VCoNiSi in I-4m2, at 16 GPa by GGA-PBE -> volume 11 Å³/atom
CoZnO$_{2}$ in P3m1, +1.5% biaxial strain in the (0001) plane, other dimensions held by GGA-PBE (remark: not the ground state) -> mean Fermi velocity 1.033 10⁵ m/s, largest spin moment on one atom 2.400 μB, energy relative to the unstrained cell 3.475 meV/atom, mean in-plane stress, positive in tension 4.078 GPa
Pb2BiNbO6 in P4/mmm by r²SCAN (remark: doubtful: it includes the strain energy of another functional's geometry) -> formation energy -1.6 eV/atom
La$_{2}$Ni$_{5}$B$_{2}$ in R-3m by GGA-PBE -> lattice constant a 5.276 Å, lattice constant c 30.31 Å
CaGa$_{2}$Se$_{4}$ in I-4 by HSE06@PBE -> calculated band gap 3.2 eV
AlBNSb in P-6m2 by r2SCAN+D3(BJ) -> density 3.622 g/cm³, mean distance to the nearest neighbour 1.991 Å, lattice constant a 3.449 Å, lattice constant c 7.724 Å, mean distance from the Sb site to its 3 nearest neighbours 1.991 Å
Cd$_{5}$Al$_{3}$ in Amm2, -0.5% biaxial strain in the (001) plane by optB86b-vdW -> density of states within about 0.2 eV of the Fermi level 0.361 states/eV per atom
rock-salt VN in Fm-3m by LDA -> bulk modulus 365 GPa [measured: VN (B1, Fm-3m): bulk modulus = 268 GPa (film on MgO substrate, may not reflect bulk value)]
Nb$_{2}$SSe$_{2}$Te in P3m1 by rev-vdW-DF2 -> density of states within about 0.2 eV of the Fermi level 1.055 states/eV per atom
ZrTa$_{4}$C$_{5}$ in C2/m, +2.4% biaxial strain in the (001) plane by LDA -> density of states within about 0.2 eV of the Fermi level 0.309 states/eV per atom
CsLuTi$_{2}$O$_{6}$ in Amm2, at 4.5 GPa by AM05 -> electron effective mass 1.49 m_e
InGa$_{3}$O$_{6}$ in R3, +2.4% biaxial strain in the (0001) plane by GFN1-xTB (tight binding) -> volume 11 Å³/atom